amorphous In-Ga mixed oxide with a molar In-to-Ga ratio of 1:2, In atom (bonded to 5 O; 3.95 Å from the defect) at an O vacancy (charge +2; the missing O was bonded to 2 In and 2 Ga; nearest metals In at 2.0 Å, Ga at 2.3 Å, Ga at 2.4 Å, In at 2.5 Å and In at 3.5 Å) by HSE06 on r2SCAN geometries (remark: such values missed their lab check, which had only other elements; a learned potential made the glass) -> ¹¹⁵In nuclear quadrupole coupling constant (C_Q) 267 MHz
amorphous In-Ga oxide (In:Ga = 2:1), In atom (bonded to 7 O; to 6 O without the defect; 2.94 Å from the defect) at interstitial H (charge -1; as a hydroxyl; nearest metals In at 2.6 Å, In at 2.6 Å, Ga at 2.8 Å, Ga at 2.9 Å and In at 2.9 Å) by r²SCAN (remark: such values missed their lab check, which had only other elements; a learned potential made the glass; it may ionize in a larger cell; metals trap two of the electrons, and in HSE06 such forms are almost never as stable as charge +1; includes a lasting rearrangement of the glass) -> ¹¹⁵In nuclear quadrupole coupling constant (C_Q) -152 MHz, asymmetry parameter η of the electric field gradient tensor 0.14
amorphous In-Zn mixed oxide with a molar In-to-Zn ratio of 1:1, In atom (bonded to 5 O; 3.79 Å from the defect) at an O vacancy holding one H (charge -1; as H on metal; the missing O was bonded to 1 In and 2 Zn; nearest metals Zn at 1.7 Å, Zn at 1.9 Å, In at 2.1 Å, Zn at 3.3 Å and Zn at 3.5 Å) by r²SCAN (remark: such values missed their lab check, which had only other elements; a learned potential made the glass; it may ionize in a larger cell; metals trap two of the electrons, and in HSE06 such forms are almost never as stable as charge +1) -> ¹¹⁵In nuclear quadrupole coupling constant (C_Q) -150 MHz, asymmetry parameter η of the electric field gradient tensor 0.36
amorphous In-Ga mixed oxide with a molar In-to-Ga ratio of 3:1, In atom (bonded to 6 O; 2.41 Å from the defect) at interstitial H (charge +1; as a hydroxyl; nearest metals In at 2.4 Å, In at 2.6 Å, In at 2.6 Å, In at 2.8 Å and In at 2.9 Å) by r²SCAN (remark: such values missed their lab check, which had only other elements; a learned potential made the glass) -> ¹¹⁵In nuclear quadrupole coupling constant (C_Q) -147 MHz, asymmetry parameter η of the electric field gradient tensor 0.39
amorphous In-Zn mixed oxide with a molar In-to-Zn ratio of 2:1, In atom (bonded to 6 O; 2.69 Å from the defect) at interstitial H (charge -1; as a hydroxyl; nearest metals In at 2.4 Å, In at 2.7 Å, In at 2.7 Å, In at 2.8 Å and Zn at 2.8 Å) by LAK on r2SCAN geometries (remark: such values missed their lab check, which had only other elements; a learned potential made the glass; the structure isn't a minimum in HSE06; it may ionize in a larger cell; metals trap two of the electrons, and in HSE06 such forms are almost never as stable as charge +1) -> ¹¹⁵In nuclear quadrupole coupling constant (C_Q) -196 MHz
amorphous indium gallium zinc oxide with an atomic ratio of In:Ga:Zn = 4:1:1, In atom (bonded to 6 O; 3.40 Å from the defect) at interstitial H (charge -1; as H on metal; nearest metals Ga at 1.6 Å, In at 2.0 Å, In at 3.1 Å, In at 3.3 Å and In at 3.4 Å) by r²SCAN (remark: such values missed their lab check, which had only other elements; a learned potential made the glass; usually not the lowest form at this charge; includes a lasting rearrangement of the glass) -> ¹¹⁵In nuclear quadrupole coupling constant (C_Q) -338 MHz, asymmetry parameter η of the electric field gradient tensor 0.47
amorphous indium gallium zinc oxide with an atomic ratio of In:Ga:Zn = 3:2:1, In atom (bonded to 6 O; 3.75 Å from the defect) at an O vacancy (charge 0; the missing O was bonded to 1 In, 1 Ga and 1 Zn; nearest metals Zn at 1.6 Å, Ga at 1.6 Å, In at 2.2 Å, Ga at 3.2 Å and Ga at 3.7 Å) by r²SCAN (remark: such values missed their lab check, which had only other elements; a learned potential made the glass) -> ¹¹⁵In nuclear quadrupole coupling constant (C_Q) 243 MHz, asymmetry parameter η of the electric field gradient tensor 0.61
amorphous indium gallium zinc oxide with an atomic ratio of In:Ga:Zn = 2:1:3, In atom (bonded to 5 O; to 6 O without the defect; 2.30 Å from the defect) at an O vacancy (charge 0; the missing O was bonded to 2 In and 2 Zn; nearest metals In at 1.6 Å, Zn at 1.8 Å, In at 2.3 Å, Zn at 2.5 Å and Zn at 3.4 Å) by r²SCAN (remark: such values missed their lab check, which had only other elements; a learned potential made the glass; the sign means little, as η is near 1) -> ¹¹⁵In nuclear quadrupole coupling constant (C_Q) 174 MHz, asymmetry parameter η of the electric field gradient tensor 0.94
amorphous In-Zn mixed oxide with a molar In-to-Zn ratio of 5:1, In atom (bonded to 6 O at 2.11 to 2.31 Å), quenched, defect-free, sample ID 5 by r2SCAN with semicore states (remark: such values missed their lab check, which had only other elements; a learned potential made the glass; the sign means little, as η is near 1) -> ¹¹⁵In nuclear quadrupole coupling constant (C_Q) 174 MHz
amorphous In-Ga-Zn oxide (In:Ga:Zn = 10:1:1), In atom (bonded to 6 O; to 5 O without the defect; 3.12 Å from the defect) at interstitial H (charge +1; as a hydroxyl; nearest metals In at 2.8 Å, In at 2.9 Å, In at 2.9 Å, In at 3.0 Å and In at 3.0 Å) by LAK on r2SCAN geometries (remark: such values missed their lab check, which had only other elements; a learned potential made the glass; includes a lasting rearrangement of the glass) -> ¹¹⁵In nuclear quadrupole coupling constant (C_Q) -218 MHz
a-In2O3, In atom (bonded to 6 O; 2.53 Å from the defect) at an O vacancy (charge +2; the missing O was bonded to 4 In; nearest metals In at 2.4 Å, In at 2.4 Å, In at 2.4 Å, In at 2.5 Å and In at 3.1 Å) by LAK on r2SCAN geometries (remark: such values missed their lab check, which had only other elements; a learned potential made the glass) -> ¹¹⁵In nuclear quadrupole coupling constant (C_Q) 183 MHz
amorphous indium gallium zinc oxide with an atomic ratio of In:Ga:Zn = 2:3:1, In atom (bonded to 6 O at 2.11 to 2.40 Å), quenched, defect-free, sample ID 6 by LAK on r2SCAN geometries (remark: such values missed their lab check, which had only other elements; a learned potential made the glass) -> ¹¹⁵In nuclear quadrupole coupling constant (C_Q) 64 MHz
amorphous In-Ga mixed oxide with a molar In-to-Ga ratio of 1:1, In atom (bonded to 5 O; 3.72 Å from the defect) at an O vacancy with one H 3.3 Å away (charge -1; as H on metal; the missing O was bonded to 1 In and 2 Ga; the metals nearest to the vacant site are In at 1.5 Å, Ga at 1.7 Å, Ga at 2.7 Å, Ga at 3.5 Å and In at 3.7 Å) by HSE06 on r2SCAN geometries (remark: such values missed their lab check, which had only other elements; a learned potential made the glass; metals trap two of the electrons, and in HSE06 such forms are almost never as stable as charge +1) -> ¹¹⁵In nuclear quadrupole coupling constant (C_Q) 158 MHz
amorphous indium gallium zinc oxide with an atomic ratio of In:Ga:Zn = 3:1:1, In atom (bonded to 6 O; 3.62 Å from the defect) at an O vacancy holding one H (charge -1; as H on metal; the missing O was bonded to 4 In; nearest metals In at 2.1 Å, In at 2.1 Å, In at 2.5 Å, In at 2.6 Å and In at 2.8 Å) by HSE06 on r2SCAN geometries (remark: such values missed their lab check, which had only other elements; a learned potential made the glass; it may ionize in a larger cell; metals trap two of the electrons, and in HSE06 such forms are almost never as stable as charge +1) -> ¹¹⁵In nuclear quadrupole coupling constant (C_Q) -151 MHz
amorphous In-Zn oxide (In:Zn = 1:2), In atom (bonded to 6 O at 2.10 to 2.46 Å), defect-free, quenched sample 5 by r2SCAN with semicore states (remark: such values missed their lab check, which had only other elements; a learned potential made the glass) -> ¹¹⁵In nuclear quadrupole coupling constant (C_Q) 153 MHz
amorphous In-Ga-Zn oxide (In:Ga:Zn = 2:1:2), In atom (bonded to 4 O and 1 H; to 5 O without the defect; 2.16 Å from the defect) at an O vacancy holding one H (charge +1; as H on metal; the missing O was bonded to 1 In, 1 Ga and 1 Zn; nearest metals Ga at 1.7 Å, In at 2.3 Å, Zn at 2.4 Å, In at 3.3 Å and Zn at 3.3 Å) by r²SCAN (remark: such values missed their lab check, which had only other elements; a learned potential made the glass) -> ¹¹⁵In nuclear quadrupole coupling constant (C_Q) -276 MHz, asymmetry parameter η of the electric field gradient tensor 0.62